Crystal; Symmetry; Case; Method; Remark; Result
LaCu2F8; I422; -; LDA; -; "density of states within about 0.4 eV of the Fermi energy 0.255 states/eV per atom; spin polarization P close to the Fermi level 93.23 %; highest spin moment of any atom 0.346 Bohr magnetons"
RhCu4Zn5; P4/mmm; (101) surface, 11.6 Å film; r2SCAN+SOC; doubtful; density of states within about 0.2 eV of the Fermi energy 0.301 states/eV per atom
tetragonal Ag₄Pt₅ (100); I4/mmm, tetragonal; film thickness 8.5 Å; SG4; -; electron work function 4.68 eV
monoclinic TiNb₅C₆; C2/m, monoclinic; -; r2SCAN; -; shortest nearest-neighbor distance 2.200 Å